Calculated properties

N12 run on CaPb2B2Se6 in C2/m finished: formation energy = -0.45 eV/atom
r²SCAN+D3(BJ) run on C24H15BiF6O8S8 in P-1 finished: shear modulus (Hill average) = 8.12 GPa, Young's modulus (Hill average) = 21.79 GPa, Poisson's ratio (Hill average) = 0.341